With r2SCAN meta-GGA, we obtain for Nb2TiZr3Ge4 [Amm2] (sheared by +4.5% between the [001] and [010] axes) a DOS near E_F (about ±0.2 eV) of 0.452 states/eV per atom, a strain energy E_s of 11.08 meV per atom and a τ_shear of 4.316 GPa.
Calculations on Co3Ru3WTi [P-4m2] (biaxial ε_∥ = +2%, (100) plane) with DFT (PBEsol) yield a DOS near E_F (about ±0.2 eV) of 1.120 states/eV per atom, a strain energy E_s of 9.366 meV per atom and an average in-plane normal stress (+ tensile, − compressive) of 5.903 GPa.
Calculations on TaB [Pnma] with r2SCAN meta-GGA yield a DOS near E_F (about ±0.2 eV) of 0.178 states/eV per atom, an arithmetic mean of the Voigt and Reuss shear moduli of 227.9 GPa, a Hill Young's modulus E_H of 545.8 GPa, a VRH Poisson's ratio of 0.197, a polycrystalline longitudinal elastic wave velocity v_l of 6.533 km/s and an isotropic aggregate V_S of 4.012 km/s.
With rev-vdW-DF2, we obtain for Nb3HfSi2Ge2 [Pm] a DOS near E_F (about ±0.2 eV) of 0.572 states/eV per atom.
With HSE06 hybrid DFT, we obtain for Sc2Ti2MoAl3 [I-4m2] a DOS near E_F (about ±0.2 eV) of 0.447 states/eV per atom.
Calculations on Ti2Co3NiSiGe3 [P1] (-2% uniaxial strain along [100]) with r2SCAN meta-GGA yield a DOS near E_F (about ±0.2 eV) of 0.672 states/eV per atom, a strain energy E_s of 3.898 meV per atom and a σ (uniaxial, tension positive) of -5.034 GPa.
Calculations on Ni4CoPtFe2 [P4/mmm] with DFT-LDA yield a DOS near E_F (about ±0.2 eV) of 0.876 states/eV per atom, a spin polarisation of the electronic states near the Fermi level of -54.18 %, an arithmetic mean of the Voigt and Reuss shear moduli of 116.0 GPa, a Hill Young's modulus E_H of 301.6 GPa, an elastic stiffness coefficient c11 of 342.1 GPa and an elastic stiffness coefficient c12 of 208.2 GPa.
Calculations on AlPd3Ag5 [Imm2] (biaxial ε_∥ = -2.4%, (010) plane) with optB88-vdW yield a DOS near E_F (about ±0.2 eV) of 0.270 states/eV per atom.
With SOGGA11, we obtain for FeAlSn [I4mm] a DOS near E_F (about ±0.2 eV) of 0.218 states/eV per atom, an avg. Fermi velocity v_F of 5.416 10⁵ m/s, a spin polarisation of the electronic states near the Fermi level of 87.31 % and a largest single-site spin moment (m_max) of 1.194 μB.
With r2SCAN-L, we obtain for Cu3Hg4Pt [Pmmm] a DOS near E_F (about ±0.2 eV) of 0.294 states/eV per atom.
With r2SCAN meta-GGA, we obtain for InZnEu [Imm2] (biaxial ε_∥ = +0.8%, (001) plane) a DOS near E_F (about ±0.2 eV) of 1.018 states/eV per atom, a spin polarisation of the electronic states near the Fermi level of 71.39 %, a largest single-site spin moment (m_max) of 6.960 μB, a strain energy E_s of 0.845 meV per atom and an average in-plane normal stress (+ tensile, − compressive) of 0.679 GPa.
With HISS, we obtain for Mo2Ti2Nb3 [R-3m] (constrained to the Nb3W2Mo2 lattice) a DOS near E_F (about ±0.2 eV) of 0.718 states/eV per atom.
With HSE06 hybrid DFT, we obtain for Ag2Co4WTi [P-4m2] a DOS near E_F (about ±0.2 eV) of 0.245 states/eV per atom.
With mBEEF, we obtain for 1T-NbSe2 [P-3m1] (uniaxially strained by -2.4% along [11-20]) a DOS near E_F (about ±0.2 eV) of 0.552 states/eV per atom and an avg. Fermi velocity v_F of 4.844 10⁵ m/s.
Calculations on AlPt [R-3m] (constrained to the PtCu lattice) with r2SCAN meta-GGA yield a DOS near E_F (about ±0.2 eV) of 0.329 states/eV per atom, an avg. Fermi velocity v_F of 8.130 10⁵ m/s, an arithmetic mean of the Voigt and Reuss shear moduli of 101.7 GPa, a Hill Young's modulus E_H of 272.1 GPa, an elastic stiffness coefficient c11 of 493.7 GPa and an elastic stiffness coefficient c12 of 243.9 GPa.
With optB88-vdW, we obtain for Si2C3 [Imma] (biaxial ε_∥ = +2.4%, (010) plane) (remark: doubtful: the k-mesh, or the interpolation on it, may be too coarse) a DOS near E_F (about ±0.2 eV) of 0.231 states/eV per atom.